Calculated properties

PET-MAD-S 1.6 (machine-learned potential) predicts that In$_{2}$GaN$_{2}$Sb in #156 has a formation energy per atom of -0.12 eV/atom.
DFT (LDA) predicts that Sc$_{4}$Te$_{3}$ in #166 has a formation energy per atom of -1.00 eV/atom.